DFT results

1. α-quartz SiO2(0001) with 9.7 geminal silanols per nm², etch step (*O)2SiF2 + H2O(g) + H2O(g) → (*O)SiF2(OH) + *OH + H2O(g) (H2O breaking the Si-O back bond, with a second H2O as the proton's relay), 1.44 nm² cell: r²SCAN+rVV10 (remark: not checked against measurements) energy change on co-adsorbing the two unreacted molecules (negative means bound) -1.28 eV, E_rxn (non-interacting products minus non-interacting reactants) -0.07 eV, reaction energy ΔE at the most favourable site found (isolated reactants to isolated products) -0.47 eV, final-state energy relative to the separated reactants (products still adsorbed) -0.73 eV